TiV2N3 [I4/mmm]
functional: PET-MAD-S 1.6 (machine-learned potential)
lowest optical phonon at the zone centre (negative if imaginary): -79.75 cm⁻¹